1. wurtzite Al₀.₆₇Sc₀.₃₃N with 2.08% Zn and 2.08% Ti on the cation sublattice, stress-free, one quasi-random Al30Sc16TiZnN48 cell, uniform polarization reversal through the layered hexagonal structure: r²SCAN+rVV10 (remark: not checked against measurements) switching barrier 71.3 meV per formula unit, energy of the reversed state relative to the start, with the dopants left in place 7.6 meV per formula unit, spontaneous polarization (half the charge switched along c) 108.8 μC/cm²
2. polar o-Hf₀.₅Zr₀.₅O₂ co-doped with cation-site Sc (3.12%) and anion-site F (1.56%), stress-free, one quasi-random Zr16Hf15ScO63F cell, lowest unconstrained path found for polarization reversal in 32 formula units: r2SCAN meta-GGA (remark: not checked against measurements) switching barrier 59.5 meV per formula unit
3. polar o-HfO₂ co-doped on the cation sublattice with Al (6.25%) and V (6.25%), stress-free, one quasi-random Hf28Al2V2O64 cell, uniform polarization reversal with the polar and spacer layers swapping roles: r²SCAN+rVV10 (remark: not checked against measurements) switching barrier 19.0 meV per formula unit, energy of the reversed state relative to the start, with the dopants left in place -9.0 meV per formula unit, spontaneous polarization (half the charge switched along c) 36.7 μC/cm²
4. wurtzite GaN with 25% Sr and 25% Si on the cation sublattice, stress-free, one quasi-random Ga24Sr12Si12N48 cell, uniform polarization reversal through the layered hexagonal structure: r²SCAN+rVV10 (remark: not checked against measurements) switching barrier 362.6 meV per formula unit, energy of the reversed state relative to the start, with the dopants left in place 20.7 meV per formula unit, spontaneous polarization (half the charge switched along c) 120.0 μC/cm²
5. wurtzite BeO alloyed with Mg at 41.7% of the cation sites, stress-free, one quasi-random Be28Mg20O48 cell, lowest unconstrained path found for polarization reversal in 48 formula units: r²SCAN+rVV10 (remark: not checked against measurements; the saddle is unconfirmed) switching barrier 27.5 meV per formula unit
6. polar orthorhombic Hf₀.₅Zr₀.₅O₂ (space group 29) with cation-site Ga at 12.5% and compensating O vacancies on 3.12% of the O sublattice, (111) film at +2% biaxial strain, one quasi-random Hf14Zr14Ga4O62 cell, lowest unconstrained path found for polarization reversal in 32 formula units: GGA-PBEsol (remark: not checked against measurements; the polar phase is strongly distorted) switching barrier 52.8 meV per formula unit
7. wurtzite GaN with 8.33% Mg and 8.33% Sn on the cation sublattice, stress-free, one quasi-random Ga40Mg4Sn4N48 cell, lowest unconstrained path found for polarization reversal in 48 formula units: r²SCAN+rVV10 (remark: not checked against measurements) switching barrier 111.0 meV per formula unit
8. polar o-HfO₂ co-doped on the cation sublattice with Mg (3.12%) and W (3.12%), stress-free, one quasi-random Hf30MgWO64 cell, uniform polarization reversal through the tetragonal structure: r2SCAN meta-GGA (remark: not checked against measurements; the tetragonal structure is no minimum here, so the path may pass by others) switching barrier 73.4 meV per formula unit, energy of the reversed state relative to the start, with the dopants left in place -1.5 meV per formula unit, spontaneous polarization (half the charge switched along c) 51.2 μC/cm²
9. wurtzite GaN with Zn on 16.7% of the cation sites and Hf on 16.7% of the cation sites, (0001) film at 0% biaxial strain, one quasi-random Ga32Zn8Hf8N48 cell, lowest unconstrained path found for polarization reversal in 48 formula units: GGA-PBEsol (remark: not checked against measurements) switching barrier 90.6 meV per formula unit
10. polar o-ZrO₂ co-doped on the cation sublattice with Al (6.25%) and W (3.12%), stress-free, one quasi-random Zr29Al2WO64 cell, uniform polarization reversal with the polar and spacer layers swapping roles: r2SCAN meta-GGA (remark: not checked against measurements) switching barrier 10.9 meV per formula unit, energy of the reversed state relative to the start, with the dopants left in place 5.5 meV per formula unit, spontaneous polarization (half the charge switched along c) 34.5 μC/cm²
11. N-doped Pca2₁ ZrO₂ with N substituting on 3.12% of the anion sublattice and compensating O vacancies on 1.56% of O sites, (111) film at 0% biaxial strain, Zr32O61N2 cell, uniform polarization reversal with the polar and spacer layers swapping roles: DFT-LDA (remark: not checked against measurements) switching barrier 50.8 meV per formula unit, energy of the reversed state relative to the start, with the dopants left in place 36.4 meV per formula unit, spontaneous polarization (half the charge switched along c) 53.3 μC/cm²
12. polar orthorhombic Hf₀.₅Zr₀.₅O₂ (space group 29) with cation-site Sr at 6.25% and compensating O vacancies on 3.12% of the O sublattice, (001) film at 0% biaxial strain, one quasi-random Hf15Zr15Sr2O62 cell, uniform polarization reversal with the polar and spacer layers swapping roles: HSE06 on r²SCAN+rVV10 geometries (remark: not checked against measurements) switching barrier 56.5 meV per formula unit
13. wurtzite Al0.67Sc0.33N with Si on 4.17% of the cation sites and C on 4.17% of the anion sites, stress-free, one quasi-random Al30Sc16Si2C2N46 cell, lowest unconstrained path found for polarization reversal in 48 formula units: r²SCAN+rVV10 (remark: not checked against measurements) switching barrier 66.9 meV per formula unit
14. polar orthorhombic (Pca21) Hf0.5Zr0.5O2 with Lu on 6.25% of the cation sites and compensating vacancies on 1.56% of the O sites, (111) film at 0% biaxial strain, one quasi-random Hf15Zr15Lu2O63 cell, uniform polarization reversal with oxygen crossing the cation planes, through Pbcm: DFT-LDA (remark: not checked against measurements) switching barrier 154.4 meV per formula unit, energy of the reversed state relative to the start, with the dopants left in place 2.7 meV per formula unit, spontaneous polarization (half the charge switched along c) 66.3 μC/cm²
15. polar orthorhombic Hf₀.₅Zr₀.₅O₂ (space group 29) with cation-site Be at 3.12% and compensating O vacancies on 1.56% of the O sublattice, (111) film at -2% biaxial strain, one quasi-random Zr16Hf15BeO63 cell, lowest unconstrained path found for polarization reversal in 32 formula units: r²SCAN+rVV10 (remark: not checked against measurements) switching barrier 22.7 meV per formula unit
16. polar orthorhombic Hf₀.₂₅Zr₀.₇₅O₂ (space group 29) with cation-site Gd at 6.25% and compensating O vacancies on 1.56% of the O sublattice, stress-free, one quasi-random Zr23Hf7Gd2O63 cell, uniform polarization reversal with oxygen crossing the cation planes, through Pbcm: DFT-LDA (remark: not checked against measurements) switching barrier 135.6 meV per formula unit, energy of the reversed state relative to the start, with the dopants left in place 3.0 meV per formula unit, spontaneous polarization (half the charge switched along c) 66.0 μC/cm²